Computed values

Q: What does r²SCAN with HSE06 band edges give for a magnesium dopant on a gallium site in zinc indium gallium oxide (Zn3InGaO6) (No. 160) (remark: further charges may be stable)?
A: The 300 K emission peak width (FWHM) for capture of a CBM electron by the 0 charge state is 0.60 eV.

Task: estimate the r²SCAN+rVV10 with HSE06 band edges result for an iodine vacancy in antiperovskite IK3O.
Answer: 300 K emission peak width (FWHM) for capture of a CBM electron by the +1 charge state 0.45 eV

Task: estimate the r²SCAN with HSE06 band edges result for a barium dopant on a strontium site in NaCl-type strontium oxide.
Answer: 300 K emission peak width (FWHM) for capture of a CBM electron by the +1 charge state 0.47 eV

Q: What does r²SCAN with HSE06 band edges give for an indium dopant on a zinc site in lanthanum zinc aluminum sulfide (La3ZnAlS7) (No. 173) (remark: further charges may be stable)?
A: The PL FWHM (300 K, hole capture, initial charge 0) is 0.44 eV.

Q: What does r²SCAN with HSE06 band edges give for Al on Sc's site in Ba6Sc2Al4O15 (P2/c) (remark: further charges may be stable)?
A: The 300 K emission peak width (FWHM) for capture of a CBM electron by the +1 charge state is 0.75 eV.

Q: What does r²SCAN+rVV10 with HSE06 band edges give for an indium antisite on the tellurium site in scandium indium telluride (ScInTe3) (No. 36) (site 4a at 0 0.06 0.75) (remark: further charges may be stable)?
A: The PL FWHM (300 K, hole capture, initial charge -1) is 0.27 eV.

Q: What does r²SCAN with HSE06 band edges give for a nitrogen vacancy in Ge2N6Sr5 (No. 15) (site 8f at 0.22 0.07 0.44)?
A: The 300 K emission peak width (FWHM) for capture of a CBM electron by the +2 charge state is 0.49 eV.

Task: estimate the r²SCAN with HSE06 band edges result for a carbon dopant on an oxygen site in FO3SeY (No. 11) (site 2e at 0.08 0.25 0.48) (remark: further charges may be stable).
Answer: 300 K emission peak width (FWHM) for capture of a CBM electron by the +1 charge state 0.67 eV